Simulation summary

When the (110) surface of Cs2CrF6 (Fm-3m) (12.6 Å film) is calculated with r²SCAN+rVV10, the magnetization M is 0.22 μ_B/atom.
When a (100) slab of MnK2I5 (I4mm) (8.3 Å film) is calculated with vdW-DF, the magnetization M is 0.50 μ_B/atom.
We ran GGA-PBEsol on a (001) film of Co7Ti2 (about 12 Å thick) and found that its magnetization M is 0.86 μ_B/atom.
We ran HSE06 on hexagonal Pt3U and found that its magnetization M is 0.45 μ_B/atom.
When a (11-20) slab of AlCu6Co (R-3m) (10.1 Å film) is calculated with HSE06, the magnetization M is 0.23 μ_B/atom.
When the (0001) surface of MnCo3 (R-3m) (3.9 Å film) is calculated with r²SCAN+SOC, the magnetization M is 2.34 μ_B/atom.
When CrCuBaTe3 (P21/m) is calculated with GGA-PBEsol, the magnetization M is 0.50 μ_B/atom.
When a (110) film of NiPtFe4 (about 8 Å thick (on the ordered crystal's own axes), with Ru for the outermost Fe) is calculated with GGA-PBEsol, the magnetization M is 0.94 μ_B/atom.
When BiMnS2Br (C2/m) is calculated with LDA (remark: not the ground state), the magnetization M is 1.00 μ_B/atom.
We ran r²SCAN on a (110) film of CuCo4 (about 12 Å thick ({210} on the underlying cubic axes), with Ru for the outermost Co) and found that its magnetization M is 1.52 μ_B/atom.
We ran GGA-PBEsol on a (010) slab of GaPt3Fe (C2/c) (21.7 Å film) and found that its magnetization M is 0.72 μ_B/atom.
When a (100) slab of TiMnLaGe2 (I-4m2) (4.1 Å film) is calculated with r²SCAN (remark: doubtful), the magnetization M is 0.30 μ_B/atom.
We ran HSEsol on Cs4IrO4 (C2/m) and found that its magnetization M is 0.33 μ_B/atom.
When a sheet of Mn3VTe8 (R-3m) (1 layer) is calculated with r²SCAN, the magnetization M is 0.89 μ_B/atom.
We ran optPBE-vdW on a (100) film of MnSrSi (about 10 Å thick (on the ordered crystal's own axes)) and found that its magnetization M is 0.77 μ_B/atom.
When the (110) surface of Pt3Ni7 (Pmm2) (8.4 Å film) is calculated with r²SCAN, the magnetization M is 0.73 μ_B/atom.
We ran GGA-PBEsol on the (110) surface of CoAgCu4 (P4mm) (7.3 Å film) and found that its magnetization M is 0.28 μ_B/atom.
We ran GGA-PBEsol on a (100) slab of Ni2NdSb2 (P4/nmm) (4.4 Å film) and found that its magnetization M is 0.66 μ_B/atom.
We ran LDA on Al2PtRh2IrMn2 (P-4m2) and found that its magnetization M is 1.10 μ_B/atom.
When a (111) slab of L12 PdCo3 (4.1 Å film) is calculated with v2-sregTM, the magnetization M is 1.46 μ_B/atom.
When Mn9SiGe2 (P-3m1) is calculated with GGA-PBEsol, the magnetization M is 1.23 μ_B/atom.
We ran r²SCAN on the (010) surface of K2VCl3F (Immm) (4.9 Å film) (remark: not the ground state) and found that its magnetization M is 0.43 μ_B/atom.
We ran HSE06 on a (100) slab of NiCs2Br5 (I4mm) (11.3 Å film) and found that its magnetization M is 0.12 μ_B/atom.
When a (11-20) slab of RuPbTeO6 (P312) (7.9 Å film) is calculated with HLE16, the magnetization M is 0.07 μ_B/atom.